First-principles data

| Crystal | Space group | Case | Functional | Surface energy per unit area [J m⁻²] |
|---|---|---|---|---|
| ordered Ba₀.₅Ca₀.₅ | No. 129 | (1 0 0)-oriented surface, d_slab = 14.0 Å | DFT-PBEsol | 0.4 |
| Y4PdNi | C2/c | (001) surface, 5.1 Å film | DFT (r2SCAN) | 1.0 |
| PtPd₂Au | No. 12 | (112̄0)-oriented surface, d_slab = 5.6 Å | PET-OMat-S (machine-learned potential) | 1.5 |
| Fe₄Co | No. 164 | (101̄0)-oriented surface, d_slab = 4.2 Å | MEAM (force field) | 2.1 |